Calculated properties

## N5PU2 (Cmc21)
r2SCAN meta-GGA results
theoretical density: 9.76 g/cm^3
energy relative to competing phases: 156 meV/atom
cohesive energy of the solid: 6.00 eV/atom

## 2H-AuAlO2 (P63/mmc)
DFT (PBE) results
theoretical density: 9.26 g/cm^3
energy relative to competing phases: 20 meV/atom
cohesive energy of the solid: 5.04 eV/atom

## strontium lutetium oxide SrLu2O4 (Pnma)
DFT (PBEsol) results
theoretical density: 8.70 g/cm^3

## TlAsCl4 (P-1)
r²SCAN+rVV10 results
theoretical density: 4.09 g/cm^3
energy relative to competing phases: 39 meV/atom
cohesive energy of the solid: 2.75 eV/atom